Simulation summary

| formula | symmetry | case | functional | remark | result |
|---|---|---|---|---|---|
| ScGaAlN3 | #44 | - | PBE | - | formation energy from the elements -1.0 eV/atom |
| PbCd4Se5 | #44 | +0.75% biaxial strain parallel to (010) | PBE | - | longest center-to-vertex distance in the Se coordination polyhedron 3.004 Å; lattice strain Δd/d0 of the (010) planes -0.835 % |
| Mo2Se3Te | #156 | +1% biaxial strain parallel to (0001) | PBE+D3(BJ) | - | mean atomic volume 21 A^3/atom |
| Zn3InGaO6 | R3m | +1.2% biaxial strain in the (0001) plane | MACE-MPA-0+D3(BJ) (machine-learned potential) | - | mean atomic volume 12 A^3/atom |
| Cd6SSe5 | R3 | - | SevenNet-l3i5 (machine-learned potential) | - | C44 12.16 GPa; Poisson's ratio νH in the Hill approximation 0.365; longitudinal wave velocity of the polycrystalline aggregate 3.537 km s⁻¹; shear sound speed (polycrystalline) 1.632 km s⁻¹; elastic Debye temperature θD 177.6 K |
| Na2KS3 | #38 | uniaxial strain ε = +2.25% along [100] | PBE | - | mean atomic volume 26 A^3/atom |
| ScSbI6 | R3 | - | PET-MAD-S 1.6+D3(BJ) (machine-learned potential) | - | G_Hill 7.55 GPa; VRH-averaged elastic modulus E 18.66 GPa; C11 28.98 GPa; C12 7.20 GPa; C13 4.88 GPa; C33 17.55 GPa |
| B2 ScAl | Pm-3m | - | PBEsol+U | - | mean atomic volume 19 A^3/atom |
| Co5Pd | Amm2 | +1.5% biaxial strain in the (001) plane | PBEsol | doubtful | strain energy 6.086 meV/atom |
| NiCu | #221 | - | MACE-MPA-0 (machine-learned potential) | - | formation energy from the elements 0.1 eV/atom |
| Cd2HgF6 | C2/c | - | GLLB-SC | doubtful | directional harmonic mean hole mass ⟨1/mh*⟩⁻¹ 4.789 m0 |
| HfZrMo4 | F-43m | - | PBEsol | - | formation energy from the elements -0.1 eV/atom |